Simulation summary

orthorhombic zinc monoantimonide(010) surface (space group Pbca, no. 61), d_slab = 7.7 Å / PBE / ionisation energy 4.4 eV
FeB-type hafnium monosilicide(100) surface, d_slab = 13.7 Å / PBEsol / calculated band-gap energy 0.0 eV